{"compound": "hydroxylated monoclinic HfO2(-111), with 2.3 terminal OH, 2.3 bridging OH and 2.3 H2O per nm²", "system": "surface Hf atom (bonded to 6 O, and to F of the adsorbate; 2.0 Å below the adsorbate-free surface's top heavy atom; one of 2 alike) beside intact adsorbed MoF6, coverage 0.76 per nm²", "method": "r²SCAN ΔSCF on r²SCAN+rVV10 geometries", "remark": "its lab check passed, but had no case like this; its calibration, in a metal, may not carry over; a bond of the surface opens; less sure for a transition metal in a compound", "core-level Hf 4f7/2 binding energy (from the vacuum level of the adsorbate-free surface, calibrated to one measured line) [eV]": 21.12}